Al4Sb3As (space group P-43m), Rh replacing Al, ordered alloy | r2SCAN+rVV10 | shortest Rh–As bond length, q = +1 2.44 Å | displacement of Rh from the lattice site in charge state +1 0.17 Å
TiTaN2 (space group I41/amd), Ge migration by the vacancy mechanism, an ordered alloy, on N's site, paired with a vacancy of N | r2SCAN (remark: this method missed its lab check) | activation energy for diffusion with a frozen-in vacancy concentration 2.36 eV
hydroxylated α-Al2O3(0001) with a bridging OH density of 15.3 nm⁻², band of the Al-O stretch of OH bonded to two Al and Hf (the higher in wavenumber of 2 such; one mode per cell) at the reacting site after the step O-H* + O-HfCl3* → (O)2HfCl2* + HCl (earlier: HfCl4 binds at O-H and loses Cl as HCl), 1.4 nm² surface cell | r2SCAN+rVV10 (remark: the product may have lower forms; less sure, as it couples to atoms that were held) | weight of the assigned motion in the band 55 %
Ti48Al12N40 as a non-crystalline solid, structure obtained by quenching the liquid | r2SCAN on PBEsol geometries (remark: a learned potential made the glass) | DOS at E_F 0.47 states/(eV atom)
CH3C(O)2CHC(CH)O adsorbed on the Ir (100) facet | rev-vdW-DF2 (remark: this method missed its lab check) | ΔE_form with CH4, H2O and H2 gases as the energy reference 4.80 eV
iridium monosilicide (space group Pnma), suspended (001)-oriented film, 3.14 nm in thickness,, atomic layers: 40, termination: Si on Ir (both surfaces), as-cut outer layer spacing: 0.89 Å | r2SCAN (remark: not checked against measurements) | E − E_bulk per atom at 0 K 0.134 eV per atom | effective surface energy γ_eff at 0 K (excess energy per nominal area) 2.38 J m⁻²
amorphous Si3N4 with 4.3 NH2 and 4.3 NH per nm², band of the antisymmetric Hf-Cl stretch of Cl bonded to Hf (mixed with the Hf-N stretch of NH2 bonded to Hf and Si; one mode per cell) at the reacting site after the step N-H* + HfCl4 → N-HfCl3* + HCl, 1.2 nm² cell | r2SCAN+rVV10 (remark: one small patch, and a learned potential made the glass; the product may have lower forms) | average length of the stretching bonds 2.342 Å | interatomic force constant along the bond axis, from the Cartesian Hessian 13.1 eV/Å²
HI on hydrogen-covered, Al-terminated θ-CuAl2(001) (H coverage 19.2 nm⁻²), supercell area of 1.46 nm² | rev-vdW-DF2 (remark: this method missed its lab check on clean surfaces; the surface itself rearranges; an adsorbed state may be short-lived) | change in adsorption energy relative to the clean surface (positive = weaker binding) 0.13 eV
α-quartz germanium(IV) oxide, Al replacing Ge adjacent to a vacant O site, charge 0, spin 1/2, about C1 symmetry, nucleus: Ge with 3 O at 1.76 to 1.78 Å, with the most spin | HSE06 | ⁷³Ge quadrupolar coupling constant -9.47 MHz | asymmetry parameter η 0.71 | spin density integrated over the atom's Voronoi cell 0.619 electrons | PAW-sphere s spin population of the atom 0.185 electrons | net p-electron spin within the atom's projector augmented-wave sphere 0.190 electrons | atomic d spin population ρ_d (PAW sphere) 0.008 electrons
hexagonal lanthanum sesquioxide (space group P-3m1), Zn replacing La, charge +2, spin 3/2, about C3v symmetry, nucleus: O with 4 La at 2.29 to 2.47 Å, 4.93 Å from the atom with the most spin, mean of 3 alike | HSE06 (remark: a lower, rearranged state exists; the ground state is unsure) | ¹⁷O isotropic hyperfine coupling constant -1.04 MHz | ¹⁷O anisotropic HFCC A_aniso (A∥ = A_iso + 2A_aniso) -1.10 MHz | quadrupolar coupling constant χ of oxygen-17 -0.46 MHz | asymmetry parameter η 0.80 | spin density integrated over the atom's Voronoi cell 0.019 electrons | PAW-sphere s spin population of the atom 0.001 electrons
initially bare GaAs(110), after adsorbing 11.8 Br per nm², reaction 1/2 Br2(g) → Br(surface), 1.35 nm² cell | rev-vdW-DF2//r2SCAN+rVV10 (remark: r2SCAN+rVV10 missed its lab check on metals; a rebuilt layer, which a real surface needn't reach) | ΔE_r averaged over coverage from 0 to this value -1.28 eV | average ΔE of reaction over the coverage range from 8.9 per nm² to the present coverage -0.94 eV
aqueous In-O scission with H3PO4 as the etching species (InCl2(H2O)-OIn(OH)2(H2O) cluster for In2O3), 3 additional explicit H₂O, etchant at 1 mol L⁻¹, path starting with binding of the new group at the metal center | ωB97M-V/C-PCM//B3LYP-D4 (remark: this method missed its lab check; includes the metal's uptake of water; the metal may hold too few waters; forms with a further bridge, which can be much lower, were left out) | relative Gibbs energy of the pre-reactive complex (25 °C, separated reactants as zero) -43.2 kJ mol⁻¹ | free energy at 25 °C of the intermediate with the bond unbroken and a new non-aqua ligand on the metal centre, relative to the isolated reactants -114.0 kJ mol⁻¹ | Gibbs free energy ΔG at 25 °C of the second transition state, in which the In–O bond breaks and H is transferred, referenced to infinitely separated reactants -71.8 kJ mol⁻¹ | free energy of the product complex with respect to the isolated reactants at 25 °C -91.2 kJ mol⁻¹
gas-phase ion-pair formation e⁻ + Ti(CH2Ph)Cl3 → TiCl3⁻ + CH2Ph⁺ + e⁻ | r2SCAN-D4//ωB97X-D3(BJ) (remark: not checked against measurements) | E_th (thermochemical, 0 K) 7.43 eV
H_1 on Pd(100) | PBEsol (remark: the same calculation in r2SCAN+rVV10 missed its lab check on barriers) | surface migration energy by the hopping mechanism, easiest direction 0.051 eV
Σ3 (111) symmetric tilt grain boundary about [1-10] in f.c.c. Ag, strained perpendicular to the boundary plane at 0 K, in-plane lattice constants frozen, 12-site cell, smallest lateral dimension 2.9 Å, interboundary distance 14 Å, ENCUT 450 eV, strain from the clean-bicrystal length | r2SCAN | bond length of the Ag–Ag neighbors most stretched under load at peak stress 3.30 Å | radius of the largest void, to the nearest nucleus, at the highest stress 2.2 Å | maximum lateral displacement between neighbouring atoms at peak stress 0.0 Å
α-cristobalite SiO2(101) with 4.9 single silanols per nm², Si atom (in C8H24GeO2SbSi2; bonded to 3 C and Sb; one of 2 alike) of the adsorbed product of the step O-Ge(OMe)3* + Sb(SiMe3)3 → O-Ge(OMe)2(Sb(SiMe3)2)* + SiMe3(OMe) (earlier: Ge(OMe)4 binds at O-H and loses OMe as MeOH), coverage 0.61 per nm² | r2SCAN ΔSCF on r2SCAN+rVV10 geometries (remark: not checked against measurements; the product may have lower forms; less sure, as electrons probably drifted into a level that the hole pulls down) | core-level Si 2p3/2 binding-energy shift (relative to Si bonded to 3 C and Sb in gaseous Sb(SiMe3)3) 0.51 eV | final-state (screening) part of the Si 2p3/2 shift (relative to Si bonded to 3 C and Sb in gaseous Sb(SiMe3)3) -0.51 eV
amorphous mixed oxide of indium, gallium and zinc in the atomic proportions 1:3:2, O atom (bonded to 2 In and 2 Ga at 1.89 to 2.32 Å), quenched, defect-free, sample ID 6 | r2SCAN (remark: such values missed their lab check; a learned potential made the glass) | C_Q (e²qQ/h) of ¹⁷O -2.98 MHz | electric field gradient asymmetry parameter 0.69
magnesium-doped Hf0.25Zr0.75O2, monoclinic P21/c polymorph, 3.12% cation-site substitution, 1.56% of O sites vacant as compensation, unstressed, disorder represented by a single Zr24Hf7MgO63 quasirandom cell | PBEsol (remark: not checked against measurements) | min(a_pc, b_pc, c_pc) 5.128 Å | intermediate-length cell edge in the pseudocubic setting 5.191 Å | longest edge of the pseudocubic cell 5.292 Å
amorphous In-Zn oxide (In:Zn = 2:1), In atom (bonded to 5 O; 3.75 Å from the defect) at an O vacancy with one H 2.5 Å away (charge -1; as H on metal; the missing O was bonded to 4 In; the metals nearest to the vacant site are In at 1.6 Å, In at 1.9 Å, In at 2.4 Å, In at 2.6 Å and Zn at 3.6 Å) | r2SCAN (remark: such values missed their lab check, which had only other elements; a learned potential made the glass; it may ionize in a larger cell; metals trap two of the electrons, and in HSE06 such forms are almost never as stable as charge +1; the sign means little, as η is near 1) | ¹¹⁵In NMR quadrupolar coupling parameter C_Q 162 MHz | electric field gradient asymmetry parameter 0.90
interface-adjacent O vacancy for o-Hf0.5Zr0.5O2(100) on a-Al2O3, d = 2.1 Å from interface 1 into the orthorhombic Hf0.5Zr0.5O2 layer, nearest neighbours 2 Hf, 1 Zr | HSE06 (remark: one site in one model; this method missed its lab check) | defect effective U parameter centered on charge state +1 0.33 eV | defect effective U parameter centered on charge state 0 1.07 eV | defect effective U parameter centered on charge state -1 -0.36 eV
bilayer of BiTeCl (Te-Bi-Cl from the bottom) on BiTeCl (Cl-Bi-Te from the bottom) in AcB BaC stacking, stacking notation starts at the bottom, capitals mark anions | HSE06-D3(BJ) on r2SCAN+rVV10 geometries (remark: not checked against measurements; sensitive to the layer spacing, which this method didn't relax) | energy relative to the AcB CbA stacking 154.41 meV per unit cell
amorphous Ga-Zn-O with Ga:Zn = 2:1, Ga atom (bonded to 4 O; 3.53 Å from the defect) at interstitial H (charge -1; as H on metal; nearest metals Ga at 1.5 Å, Ga at 2.5 Å, Ga at 2.8 Å, Ga at 3.0 Å and Ga at 3.1 Å) | r2SCAN (remark: such values missed their lab check; a learned potential made the glass; usually not the lowest form at this charge) | C_Q(⁷¹Ga) -15.3 MHz | electric field gradient asymmetry parameter 0.40
rutile titanium(IV) oxide, Cr replacing Ti, charge -1, spin 3/2, about D2h symmetry, nucleus: Cr with 6 O at 1.98 to 2.00 Å, part of the defect and with the most spin | PBEsol on HSE06 geometries | spin density integrated over the atom's Voronoi cell 2.631 electrons
H-transfer step from adsorbed CH3C(CH2)O to the Pt(111) surface, CH3C(CH2)O* → CH3C(CH)O* + H* | rev-vdW-DF2 (remark: this method missed its lab check) | forward barrier E_a,fwd, referenced to the adsorbed reactant 0.56 eV
initially bare Mo(100), then modified (added Cl: 7.6 per nm²), recoil ejection of MoCl from the surface, kick along the outward normal to the group MoCl as a whole with ligands that it shared with its neighbours, which has 9 Mo-Mo, 1 Mo-Cl and 1 Cl-Mo bonds to the surface and whose Mo lies 2.03 Å below the highest atom, 0.79 nm² cell at 0 K | r2SCAN | average QTAIM charge of the Cl atoms directly bonded to it before the impulse -0.58 e | average QTAIM charge of the Mo atoms directly bonded to it before the impulse 0.17 e
Si(100)-(2×1) with two H atoms per dimer, one at each end, C atom (in C5H5Ni; bonded to H, 2 C and Ni; one of 5 alike) of the adsorbed product of the step Si-H* + NiCp2 → Si-Ni(C5H5)* + CpH, θ = 0.85 nm⁻² | PBEsol ΔSCF on r2SCAN+rVV10 geometries (remark: its lab check passed, but had no case like this; the product may have lower forms; less sure, as electrons probably drifted into a level that the hole pulls down) | C 1s binding energy (referenced to the vacuum level of the adsorbate-free surface, calibrated to one measured line) 289.24 eV
gaseous SiH2(nBu), name: butyldihydridosilicon | binary-encounter-Bethe (BEB) theory on G0W0 levels//ωB97X-D3(BJ) (remark: not checked against measurements) | Maxwellian-averaged ionization rate coefficient at an electron temperature of 2 eV 5.2e-16 m³/s | Maxwellian-averaged ionization rate coefficient at an electron temperature of 3 eV 3.8e-15 m³/s | Maxwellian-averaged ionization rate coefficient at an electron temperature of 5 eV 2.4e-14 m³/s | Maxwellian-averaged ionization rate coefficient at an electron temperature of 10 eV 1.2e-13 m³/s
amorphous InGaZnO4, reaction In-O + HCl → In-Cl + H-O of one molecule with one In-O bond, at one 2.12 Å bond picked for a low transition state, with the attacked In bonded to 6 O, and the leaving O to 1 Zn and 2 In at angles of 116° and 138° to the bond | PBE0-D3(BJ) on r2SCAN+rVV10 geometries (remark: a learned potential made the glass) | computed supercell bandgap at the Γ point prior to insertion of the molecule 3.24 eV
amorphous In-Zn oxide (In:Zn = 1:5), Zn atom (bonded to 4 O; 2.35 Å from the defect) (the higher in shift of 2 such) at interstitial H (charge -1; as a hydroxyl; nearest metals Zn at 2.3 Å, Zn at 2.3 Å, Zn at 2.6 Å, In at 2.6 Å and In at 2.6 Å) | r2SCAN (remark: not checked against measurements; a learned potential made the glass; metals trap two of the electrons, and in HSE06 such forms are almost never as stable as charge +1; without the cell's charged background, about 0.2 eV higher per unit of positive charge; with the core hole its sign may differ) | Zn 1s XPS binding energy shift (initial-state approximation) referenced to the mean of all Zn sites in the defect-free film 0.15 eV | defect-induced initial-state shift in the Zn 1s binding energy of the same atom 0.06 eV
gaseous V(NtBu)F3, name: (tert-butylimido)trifluorovanadium | G0W0@ωB97X-D3(BJ)//ωB97X-D3(BJ) (remark: not checked against measurements) | electron binding energy of occupied level 7, numbered downward from the highest with degenerate levels taken together 14.7 eV | electron binding energy of occupied level 8, numbered downward from the highest with degenerate levels taken together 15.0 eV | electron binding energy of occupied level 9, numbered downward from the highest with degenerate levels taken together 15.4 eV | electron binding energy of occupied level 10, numbered downward from the highest with degenerate levels taken together 15.7 eV | electron binding energy of occupied level 11, numbered downward from the highest with degenerate levels taken together 16.1 eV | electron binding energy of occupied level 12, numbered downward from the highest with degenerate levels taken together 16.5 eV
carbon vacancy close to the interface between an Al2O3 overlayer and 4H-SiC(0001), 5.9 Å from interface 2 toward the 4H-SiC bulk, C face (000-1) of 4H-SiC in contact with Al2O3, Si-coordinated site, CN = 4 | HISS (remark: one site in one model; a metastable level in HSE06; the same calculation in HSE06 missed its lab check) | E_t − E_v (0/-1), 4H-SiC 3.28 eV | E_t − E_v (-1/-2), 4H-SiC 3.19 eV
4H-SiC (space group P63mc), Ru on Si's site, 4H polytype, hexagonal (h) Si site, charge +1, 1 unpaired electron, no free-carrier scattering, 1e20 defects/cm³, averaged over directions | PBEsol (partly with r2SCAN force constants) + T-matrix and Boltzmann transport (remark: the same calculation in r2SCAN missed its lab check on dopants that give free carriers; the defect's scattering is probably a little low; leaves out scattering by the defect's spin or reorientation; rough, as its electronic state depends on the k-points; the force constants are rough; sensitive to a small gap between the defect's levels) | relative reduction in κ_ph (300 K) 64 % | additional thermal resistivity at room temperature 4.1 m K/kW